Mg3Ni2In7 [Cmmm] was studied in r2SCAN meta-GGA, where its elastic constant C44 equals 0.2 GPa, its elastic constant C55 equals 28.4 GPa and its elastic constant C66 equals 1.0 GPa.

C16H21NO2 [P21] was studied in r2SCAN+rVV10, where its average Bader charge of C equals 0.18 e, its average Bader charge of H equals 0.03 e, its average Bader charge of O equals -1.17 e and its average Bader charge of N equals -1.25 e.